compound & symmetry & measured & functional & result \\
\hline
monoclinic N2S3O & Cc & - & HSE06 & calculated minimum vertical gap between the valence and conduction bands 3.17 eV \\
rhombohedral Tl4OF2 & R-3m & - & HSE06 & calculated minimum vertical gap between the valence and conduction bands 0.12 eV \\
Cd2SeS & Pmc21 & - & HSE06 & calculated minimum vertical gap between the valence and conduction bands 1.79 eV; ρ 5.12 g cm⁻³; decomposition energy ΔE_d (compound minus competing phases) 4 meV atom⁻¹ \\
orthorhombic AgAlI4 & Cmcm & - & HSE06 & calculated minimum vertical gap between the valence and conduction bands 2.98 eV \\
Tl3VO4 & P-3 & - & r²SCAN+rVV10 & calculated minimum vertical gap between the valence and conduction bands 3.18 eV \\
orthorhombic CsYZnTe3 & Cmcm & - & HSE06 & calculated minimum vertical gap between the valence and conduction bands 2.14 eV \\
orthorhombic KBaNbO4 & Cmc2_1 & - & r²SCAN & calculated minimum vertical gap between the valence and conduction bands 2.44 eV \\
trigonal K2PbCl6 & P312 & - & r²SCAN+rVV10 & calculated minimum vertical gap between the valence and conduction bands 2.02 eV \\
Ba2BiVO6 & R-3 & - & HSE06 & calculated minimum vertical gap between the valence and conduction bands 1.82 eV \\
wurtzite CdO & - & CdO (rocksalt, Fm-3m): smallest direct gap 2.3 eV (optical band gap) & r²SCAN & calculated minimum vertical gap between the valence and conduction bands 0.18 eV \\
orthorhombic HfAsI & Pmmn & - & HSE06+D3 & calculated minimum vertical gap between the valence and conduction bands 0.82 eV; ρ 7.63 g cm⁻³; decomposition energy ΔE_d (compound minus competing phases) 136 meV atom⁻¹ \\
1T-HfS2 & P-3m1 & - & HSE06 & calculated minimum vertical gap between the valence and conduction bands 2.81 eV \\